Calculations on a neutral O vacancy in CaNi7O12 (space group Im-3) (O-rich) with r2SCAN+U yield an unrelaxed formation energy E_f of 1.98 eV and a change in net magnetic moment of 2 μB.
With r²SCAN, we obtain for the neutral O vacancy in HfSnO₄ (space group No. 65) (site 4i at 0 0.31 0, O-rich) an unrelaxed formation energy E_f of 5.33 eV and a change in net magnetic moment of 0.0 μB.